Compound  System  Functional  Remark  Energy of mixing from Pt3SeS5 and Pd3SeS5 as such sheets [meV/atom]
PdPt2SeS5  atomically thin sheet  HSE06  doubtful: it includes the strain energy of another functional's geometry  0.951